First-principles data

An atomically thin sheet of monoclinic Al1 In1 S3 (space group #8) (2-layer) was studied in PBE+D3(BJ), where its cleavage energy E<sub>cl</sub> equals 0.3 J/m².
Within r²SCAN+rVV10, an atomically thin sheet of 6R-plumbous iodide (3-layer) is found to have a cleavage energy E<sub>cl</sub> of 0.2 J/m².
Within rev-vdW-DF2, a sheet of PbSnO2 (space group P4mm) (2 layers) is found to have a cleavage energy E<sub>cl</sub> of 0.6 J/m².
An atomically thin sheet of 1T-Nb<sub>2</sub>CS<sub>2</sub> (2-layer) was studied in PBE+D3(BJ), where its cleavage energy E<sub>cl</sub> equals 0.6 J/m².
Within r²SCAN+rVV10, an atomically thin sheet of rhombohedral carbon (space group #166) (2-layer) is found to have a cleavage energy E<sub>cl</sub> of 0.4 J/m².
Within rev-vdW-DF2, an atomically thin sheet of rhombohedral Cl6 Cr1 V1 (space group #146) (2-layer) is found to have a cleavage energy E<sub>cl</sub> of 0.2 J/m².
Within PET-MAD-S 1.6+D3(BJ) (machine-learned potential), an atomically thin sheet of rhombohedral In1 Sb1 Se3 (space group #160) (2-layer) is found to have a cleavage energy E<sub>cl</sub> of 0.4 J/m².
An atomically thin sheet of rhombohedral chromic bromide (space group #148) (2-layer) was studied in DFT (LDA), where its cleavage energy E<sub>cl</sub> equals 0.2 J/m².